Simulation summary

When RuGe (space group P6/mmm) is calculated with HSEsol, the density of states N(E) averaged over approximately EF ± 0.2 eV is 0.731 states/eV per atom.
When tetragonal Sr2Ti2P2OF2 (space group No. 139) is calculated with AM05, the density of states N(E) averaged over approximately EF ± 0.2 eV is 0.421 states/eV per atom.